Calculated properties

[optB88-vdW//rev-vdW-DF2] Si₂Cl₆* → 2 SiCl₃* step on the Si-terminated Mo₃Si(110) surface at a precoverage of 3.0 PF₃ per nm², periodic surface cell of 1.35 square nanometres (remark: the same calculation in rev-vdW-DF2 missed its lab check on clean surfaces' barriers; the layer rearranges into a higher form than its reference, and a lower one may exist; only an estimate, as no saddle converged; it binds differently on the clean surface; the clean surface's value is doubtful): ETS(covered) − ETS(clean), both relative to the gas phase = 0.32 eV
[rev-vdW-DF2 + harmonic transition-state theory] oxygen in-diffusion at the stepped Rh(211) surface, O_ads → O_sub for the weakest-bound of 4 adatoms per cell (5.6 atoms nm⁻²), minimum-energy sites, subsurface site taken within the first 2.15 Å, coadsorbates staying on the surface (remark: not checked against measurements): log₁₀ k (T = 200 °C, k in s⁻¹) = -13.3, log₁₀ k (T = 300 °C, k in s⁻¹) = -8.8, log₁₀ k (T = 400 °C, k in s⁻¹) = -5.6
[hybrid DFT (HSE06)] InAl3P4 (space group P-43m), Sr on In's site, an ordered alloy (remark: the host's gap may be too narrow; not checked against measurements): (-1/0) defect level above the top of the valence band = 0.64 eV, (-1/0) defect level below the bottom of the conduction band = 1.77 eV
[hybrid DFT (HSE06)] monoclinic HfO₂ (space group P2₁/c, #14), Sr-for-Hf substitution adjacent to a Ta-for-Hf substitution, charge 0, spin 1/2, about C1 symmetry, nucleus: Sr with 7 O at 2.32 to 2.47 Å, part of the defect, 2.37 Å from the atom with the most spin (remark: the isotropic part lacks core polarization): ⁸⁷Sr Fermi contact constant a = -16.6 MHz, b(⁸⁷Sr) (hyperfine convention A∥ = a + 2b) = -5.42 MHz
[DD-RSH-CAM] Al₈SbAs₇ (space group F4̄3m, #216), Ta-for-Al substitution, ordered alloy, 16e Wyckoff site, 4-fold As coordination, average bond length 2.48 Å (remark: spin-orbit coupling matters here, and is left out; less sure for a partly filled d or f shell): (0/+1) defect level above the top of the valence band = 0.70 eV, (0/+1) defect level below the bottom of the conduction band = 1.08 eV
[r2SCAN+rVV10] otherwise uncovered GaP(110), reaction PH3(g) + Cl* → PH2* + HCl(g) (exchange with a surface group; the molecule's H atom bonds to the surface group's Cl atom, and the rest of the molecule stays on the surface) at a surface Ga atom, with H bonded to a neighboring P, cell area 1.25 nm² (remark: not checked against measurements): E(pre-reaction complex) − E(surface) − E(gas-phase reactant) = -1.16 eV, reaction energy after byproduct desorption, relative to the separated reactants = 0.99 eV, E(adsorbed products before desorption) − E(separated reactants) = 0.55 eV, energy cost of releasing the product molecule from the surface into the gas phase = 0.44 eV
[hybrid DFT (HSE06)] 4H-SiC (space group P63mc), As on Si's site next to B on C's site, 4H polytype, charge +1, spin 1/2, on the quasi-cubic site of C and the quasi-cubic site of Si, about C1 symmetry, nucleus: Si with 3 C at 1.87 to 1.91 Å and 1 B at 1.98 Å, 1.98 Å from the atom with the most spin (remark: probably depends on the cell's size; the isotropic part lacks core polarization): ²⁹Si principal hyperfine coupling constant (smallest in magnitude) = 16.1 MHz, intermediate-magnitude principal value of the ²⁹Si hyperfine tensor = 17.9 MHz, ²⁹Si A-tensor eigenvalue of greatest magnitude = -20.5 MHz
[LAK on r2SCAN geometries] amorphous Ga-Zn oxide (Ga:Zn = 1:2), Zn atom (bonded to 4 O; 3.84 Å from the defect) at interstitial H (charge -1; as a hydroxyl; nearest metals Zn at 2.2 Å, Zn at 2.4 Å, Zn at 2.5 Å, Zn at 2.6 Å and Zn at 2.7 Å) (remark: such values missed their lab check; a learned potential made the glass; metals trap two of the electrons, and in HSE06 such forms are almost never as stable as charge +1; includes a lasting rearrangement of the glass): ⁶⁷Zn quadrupole coupling C_Q (eQV_zz/h) = 28.2 MHz
[r2SCAN+rVV10] ZrO₂:Ga (Pca2₁, 6.25% cation-site substitution, 1.56% of O sites vacant for charge balance), on a (111) polar-phase template at 0% epitaxial strain, in its own energetically favored orientation, one Zr₃₀Ga₂O₆₃ quasirandom configuration (remark: not checked against measurements): minimum pseudocubic lattice parameter = 5.050 angstrom, intermediate pseudo-cubic cell parameter = 5.071 angstrom, long-axis lattice parameter of the pseudocubic cell = 5.264 angstrom
[HSE06 on r2SCAN geometries] a-InGaZnO (In:Ga:Zn = 4:1:1), O atom (bonded to 1 In, 2 Ga and 1 Zn at 1.87 to 2.24 Å), quenched sample no. 5, free of defects (remark: such values missed their lab check; a learned potential made the glass): ¹⁷O NMR quadrupolar coupling parameter C_Q = 2.99 MHz
[r2SCAN on HSE06 geometries] wurtzite GaN (space group P6₃mc, #186), Be-for-Ga substitution adjacent to the N vacancy, charge +1, spin 1/2, about C3v symmetry, nucleus: N with 4 Ga at 1.90 to 1.98 Å, 1.9 Å from the atom with the most spin, mean of 6 alike (remark: this charge is never the stable one): ¹⁴N nuclear quadrupole coupling constant = 0.63 MHz, N↑ − N↓ in the atom's Voronoi cell = 0.026 electrons
[RPBE] 2H-WSe2 (space group P63/mmc), Re on W's site next to interstitial H, 2H polytype, at the measured lattice, charge +1, C2v symmetry, local vibrational mode: the 3rd highest of 3: harmonic mode frequency ω (72-site supercell, Brillouin zone sampled at one point) = 790 cm-1
[HSE06 ΔSCF on r2SCAN geometries] In-Ga-O in the amorphous phase (In:Ga at. ratio 2:1), Ga atom (with a share of the trapped electrons; neighbours O at 1.80, 1.85 and 1.86 Å; nearest metal In at 2.63 Å; 3.66 Å from the defect) at interstitial H (charge -1; as a hydroxyl; nearest metals In at 2.6 Å, In at 2.6 Å, In at 2.6 Å, Ga at 2.8 Å and In at 2.9 Å) (remark: not checked against measurements; a learned potential made the glass; it may ionize in a larger cell; metals trap two of the electrons, and in HSE06 such forms are almost never as stable as charge +1; without the cell's charged background, about 0.2 eV higher per unit of positive charge): gallium 2p core-level binding energy minus its mean value in the film without defects = -0.60 eV
[transition-state theory on PBEsol] single Ru atom adsorbed on a pseudomorphic Ti bilayer on Ta(110) (remark: not checked against measurements; the program warned about an electronic state; the added element's arrangement is assumed): hopping rate per path in the easiest direction at 25 °C = 31000 s⁻¹, hopping rate per path in the easiest direction at 100 °C = 1.3e+06 s⁻¹, hopping rate per path in the easiest direction at 250 °C = 9.1e+07 s⁻¹, hopping rate per path in the easiest direction at 400 °C = 9.5e+08 s⁻¹
[hybrid DFT (HSE06)] adsorbed nickel atom on freestanding single-layer MoS₂ (2H phase) under a biaxial tensile strain of 4% (remark: such sites, shapes and spins missed their lab check): Ni height above the top atomic layer in charge state 0 = 0.94 angstrom, Ni Bader charge, charge state 0 = 0.33 e
[r2SCAN-D4//ωB97X-D3(BJ)] gas-phase abstraction Rh(MeCp)(chd) + Br → Rh(cyclo[CH2CHCHCHCHCH])(MeCp) + HBr, chd: 1,3-cyclohexadiene (remark: the same calculation in ωB97M-V missed its lab check on activation energies; the saddle lies below the separated products): activation enthalpy at 298 K relative to the separated reactants on the doublet surface = -58.5 kJ mol⁻¹
[r2SCAN on HSE06 geometries] wurtzite AlN (space group P6₃mc, #186), W-for-Al substitution, charge -1, spin 2, about Cs symmetry, nucleus: N with 3 Al at 1.83 to 1.86 Å and 1 W at 2.16 Å, 2.16 Å from the atom with the most spin, mean of 2 alike (remark: sensitive to the k-mesh; the sign means little, as η is near 1): ¹⁴N nuclear quadrupole coupling constant = -0.34 MHz
[DFT (r2SCAN)] ZrSi₂ (space group Cmcm, #63), argon trapped by the silicon vacancy, energetically most favorable Si site, Ar adjacent to 12 Si and 4 Zr: minimum Ar-Si distance = 2.85 angstrom, minimum Ar-Zr distance = 2.87 angstrom, distance from Ar to the nearest ideal Si lattice site (vacant) = 0.07 angstrom
[HSE06 on r2SCAN geometries] amorphous In-Ga-Zn oxide (In:Ga:Zn = 2:1:3), In atom (bonded to 5 O; to 6 O without the defect; 2.59 Å from the defect) at an O vacancy holding one H (charge +1; as H on metal; the missing O was bonded to 3 In and 1 Zn; nearest metals In at 2.0 Å, In at 2.1 Å, Zn at 2.5 Å, In at 2.6 Å and Zn at 3.2 Å) (remark: such values missed their lab check, which had only other elements; a learned potential made the glass): ¹¹⁵In quadrupolar coupling constant C_Q = -282 MHz
[HSE06 on r2SCAN geometries] InGaZnO₄ in the amorphous state, Ga atom (with a share of the trapped electrons; neighbours O at 1.85, 1.85 and 2.03 Å; nearest metal Ga at 2.49 Å; 1.55 Å from the defect) at an O vacancy holding one H (charge -1; as H on metal; the missing O was bonded to 2 Ga and 1 Zn; nearest metals Ga at 1.5 Å, Ga at 1.5 Å, Zn at 2.0 Å, Zn at 3.8 Å and In at 3.8 Å) (remark: such values missed their lab check; a learned potential made the glass; metals trap two of the electrons, and in HSE06 such forms are almost never as stable as charge +1; the sign means little, as η is near 1): nuclear quadrupole coupling constant C_Q of ⁷¹Ga = 32.8 MHz, EFG tensor asymmetry = 0.96
[DD-RSH-CAM] cubic BAs (space group F4̄3m, #216), Ba-for-B substitution (remark: not converged with the cell's size; this method missed its lab check): (0/+1) defect level above the top of the valence band = 0.40 eV, (0/+1) defect level below the bottom of the conduction band = 1.39 eV
[LAK with a full core hole on r2SCAN geometries] amorphous In-Ga-Zn oxide (In:Ga:Zn = 1:1:2), O atom (neighbours Ga at 1.84 Å (which has 4 O), Ga at 1.88 Å (4 O), Zn at 2.06 Å (4 O), Zn at 2.44 Å (4 O)), defect-free, quenched sample 5, 1 eV broadening, energy scale calibrated to ZnO's measured peak (remark: not checked against measurements; a learned potential made the glass): maximum cross section σ_max of the sole O K-edge absorption peak = 1.62 Mb
[hybrid DFT (HSE06)] alpha-Al₂O₃ (space group R3̄c, #167), Ga-for-Al substitution adjacent to Cu in an interstitial position, charge +3, spin 1, about C1 symmetry, nucleus: O with 1 Cu at 1.90 Å, 3 Al at 1.90 to 2.11 Å and 1 Ga at 2.20 Å, 1.9 Å from the atom with the most spin: ¹⁷O principal hyperfine coupling constant (smallest in magnitude) = -2.81 MHz, principal component of A(¹⁷O) with the second-largest magnitude = -2.91 MHz, ¹⁷O principal hyperfine coupling constant (largest in magnitude) = -49.4 MHz, core-polarization contribution to the ¹⁷O isotropic hyperfine coupling constant = 12.3 MHz
[hybrid DFT (HSE06)] oxygen vacancy in amorphous In–Sn–Zn–O (In:Sn:Zn = 4:1:1) (remark: a learned potential made the glass; not checked against measurements; the RPA puts such levels lower in energy; some of its traps are shallow in r2SCAN, and may ionise in a larger cell; leaves out sites that trap nothing; at some sites another trap is over 1 eV lower): std. dev. of the charge-state transition level ε(+2/0) over sites = 0.43 eV, site-to-site standard deviation of the +2/0 thermodynamic transition level, allowing any energy-lowering hop in each charge state = 0.38 eV, SD over sites of the +2/0 charge transition level, without a site change between charge states = 0.31 eV